Computed values

Within RPBE, paired Al and V vacancies in vanadium trialuminide in I4/mmm, #139 (Strukturbericht D0_22) (remark: the same calculation in r2SCAN missed its lab check on diffusion in compounds; uses lower magnetic states in which it wasn't relaxed) is found to have an effective formation energy (stoichiometric crystal at 300 °C) of 2.59 eV.
a single Al vacancy at the Al-terminated Ru2Al3(001) surface (Os2Al3 type) (lowest-energy termination, no surface reconstruction) was studied in DFT (PBEsol) (remark: not checked against measurements; uses lower magnetic states in which it wasn't relaxed), where its effective formation energy (against the bulk, stoichiometric crystal at 300 °C) equals 1.80 eV.
Within RPBE, the Mo vacancy on Si-terminated A15 Mo3Si(111) (ideal cut, lowest-energy termination) (remark: not checked against measurements; this ideal face wouldn't be stable in equilibrium) is found to have an effective formation energy (against the bulk, stoichiometric crystal at 300 °C) of 0.22 eV.
Within RPBE, paired Rh and Si vacancies in rhodium silicide in Pnma, #62 (remark: the same calculation in r2SCAN missed its lab check on diffusion in compounds) is found to have an effective formation energy (stoichiometric crystal at 300 °C) of 3.09 eV.